Computed values

At the WC level, Ta₅Sb [#65] (remark: doubtful: it includes the strain energy of another functional's geometry) shows a structural energy difference relative to the P2/m form of 4.06 meV per atom.
At the r2SCAN level, CoAsO₄ [#30] (remark: doubtful: it includes the strain energy of another functional's geometry) shows a structural energy difference relative to the P2/m form of -17.17 meV per atom.